compound, system, functional, remark, "TS energy shift, covered minus clean surface, gas-referenced [eV]"
reaction Co(acac)3* → Co(CH3C(O)CHC(CH2)O)(acac)2* + H* on Si-terminated CoSi2(111) precovered with 6.1 H per nm², "1.49 nm² cell, acac: acetylacetonate", rev-vdW-DF2, this method missed its lab check on clean surfaces' barriers; it binds differently on the clean surface, 0.27